YV2Al4 (space group No. 139) by MACE-MPA-0 (machine-learned potential) => E_f -0.36 eV per atom